With PET-OMat-S+D3(BJ) (machine-learned potential), we obtain for Bi$_{3}$Sb$_{3}$S$_{2}$Te$_{7}$ in P1 (remark: doubtful) a modulus of rigidity (Hill average) of 18.03 GPa, a VRH Young's modulus of 46.53 GPa and a ν$_{H}$ of 0.290.
Calculations on TiTa$_{2}$Mo$_{3}$ in P4/mmm with PET-OMat-S (machine-learned potential) yield a modulus of rigidity (Hill average) of 29.12 GPa, a VRH Young's modulus of 83.27 GPa, a C11 of 294.0 GPa, a C12 of 150.7 GPa, a C13 of 150.8 GPa and a C33 of 287.7 GPa.
Calculations on Rb2GeClI2Br in Immm with PET-MAD-S 1.6 (machine-learned potential) yield a modulus of rigidity (Hill average) of 7.62 GPa, a VRH Young's modulus of 19.92 GPa, a maximum zone-centre vibrational frequency of the computational cell of 115.3 1/cm, a ν$_{H}$ of 0.307, a polycrystalline longitudinal sound velocity of 2.670 km s⁻¹ and a polycrystalline shear wave velocity of 1.408 km s⁻¹.
With Stillinger-Weber (force field), we obtain for Cd8Te3Se4S in Cm a modulus of rigidity (Hill average) of 26.65 GPa, a VRH Young's modulus of 67.80 GPa, a maximum zone-centre vibrational frequency of the computational cell of 331.3 1/cm, a mixing energy relative to Cd$_{2}$SeS and Cd$_{2}$TeSe in the Pmc21 structure of 12.18 meV per atom, a ν$_{H}$ of 0.272 and a polycrystalline longitudinal sound velocity of 3.857 km s⁻¹.
Calculations on FeCo$_{3}$Ni$_{2}$ in C2/m with MEAM (force field) yield a modulus of rigidity (Hill average) of 85.98 GPa, a VRH Young's modulus of 227.4 GPa, a ν$_{H}$ of 0.322, a polycrystalline longitudinal sound velocity of 6.152 km s⁻¹, a polycrystalline shear wave velocity of 3.149 km s⁻¹ and a θ$_{D}$^el of 469.8 K.
With PET-OMat-S (machine-learned potential), we obtain for MnSbTe in P2$_{1}$/c a modulus of rigidity (Hill average) of 42.70 GPa, a VRH Young's modulus of 111.3 GPa, a ν$_{H}$ of 0.303, a polycrystalline longitudinal sound velocity of 4.383 km s⁻¹, a polycrystalline shear wave velocity of 2.328 km s⁻¹ and a θ$_{D}$^el of 279.1 K.
With PET-OMat-S (machine-learned potential), we obtain for Ti4VIr3 in I4/mmm a modulus of rigidity (Hill average) of 81.01 GPa, a VRH Young's modulus of 214.2 GPa, a C11 of 313.7 GPa, a C12 of 136.7 GPa, a C13 of 141.6 GPa and a C33 of 335.9 GPa.
With EAM (force field), we obtain for AgCu$_{9}$ in P4/m a modulus of rigidity (Hill average) of 44.91 GPa, a VRH Young's modulus of 121.9 GPa, a C11 of 188.5 GPa, a C12 of 107.7 GPa, a C13 of 130.3 GPa and a C33 of 167.9 GPa.
Calculations on CsK5H4F2 in C2/m with DFT-HSE06 yield a modulus of rigidity (Hill average) of 11.77 GPa, a VRH Young's modulus of 28.85 GPa, a mixing energy relative to K$_{3}$H$_{2}$F and Cs$_{3}$H$_{2}$F in the Immm structure of 16.11 meV per atom, a ν$_{H}$ of 0.226, a polycrystalline longitudinal sound velocity of 3.851 km s⁻¹ and a polycrystalline shear wave velocity of 2.291 km s⁻¹.
Calculations on YInN$_{2}$ in Pmmm with DFT-PBEsol yield a modulus of rigidity (Hill average) of 98.76 GPa, a VRH Young's modulus of 248.6 GPa, a maximum zone-centre vibrational frequency of the computational cell of 564.3 1/cm, a ν$_{H}$ of 0.259, a polycrystalline longitudinal sound velocity of 6.511 km s⁻¹ and a polycrystalline shear wave velocity of 3.715 km s⁻¹.
Calculations on RuIrCo$_{2}$Zn$_{12}$ in Fmm2 with MACE-MPA-0 (machine-learned potential) yield a modulus of rigidity (Hill average) of 38.92 GPa, a VRH Young's modulus of 105.0 GPa, a maximum zone-centre vibrational frequency of the computational cell of 210.7 1/cm, a ν$_{H}$ of 0.348, a polycrystalline longitudinal sound velocity of 4.272 km s⁻¹ and a polycrystalline shear wave velocity of 2.061 km s⁻¹.
With DFT-r2SCAN, we obtain for KC2N2Br in C2/m a modulus of rigidity (Hill average) of 4.19 GPa, a VRH Young's modulus of 11.34 GPa, a ν$_{H}$ of 0.353, a polycrystalline longitudinal sound velocity of 3.021 km s⁻¹, a polycrystalline shear wave velocity of 1.439 km s⁻¹ and a θ$_{D}$^el of 168.5 K.
With vdW-DF2, we obtain for Ag2In2STe2Se in C2 a modulus of rigidity (Hill average) of 10.39 GPa, a VRH Young's modulus of 28.20 GPa, a maximum zone-centre vibrational frequency of the computational cell of 241.3 1/cm, a ν$_{H}$ of 0.357, a polycrystalline longitudinal sound velocity of 3.054 km s⁻¹ and a polycrystalline shear wave velocity of 1.441 km s⁻¹.
Calculations on Mg$_{4}$VO$_{5}$ in I4/m with DFT-PBEsol (remark: not the ground state) yield a modulus of rigidity (Hill average) of 118.3 GPa, a VRH Young's modulus of 286.9 GPa, a C11 of 325.8 GPa, a C12 of 89.21 GPa, a C13 of 84.13 GPa and a C33 of 330.7 GPa.
Calculations on LaBiO$_{3}$ in P2$_{1}$/c with DFT-r2SCAN yield a modulus of rigidity (Hill average) of 17.32 GPa, a VRH Young's modulus of 46.92 GPa, a ν$_{H}$ of 0.354, a polycrystalline longitudinal sound velocity of 3.161 km s⁻¹ and a polycrystalline shear wave velocity of 1.501 km s⁻¹.
Calculations on Y$_{2}$Pd$_{5}$PtSi in Cm with PET-MAD-S 1.6 (machine-learned potential) yield a modulus of rigidity (Hill average) of 43.72 GPa, a VRH Young's modulus of 118.7 GPa, a maximum zone-centre vibrational frequency of the computational cell of 442.4 1/cm, a ν$_{H}$ of 0.357, a polycrystalline longitudinal sound velocity of 4.485 km s⁻¹ and a polycrystalline shear wave velocity of 2.114 km s⁻¹.